Calculated properties

Compound & System & Theory & Remark & Common logarithm of the total one-step unimolecular decomposition rate constant, in s⁻¹, at 400 °C \\
\hline
gaseous Al(Me-amd)(C2H5)2 & 10 Pa in 100 Pa of N2, Me-amd: N,N'-dimethylacetamidinate & unimolecular rate theory on r²SCAN-D4//PBE0-D3(BJ) & the same calculation in ωB97M-V missed its lab check on main-group rates & -1.4 \\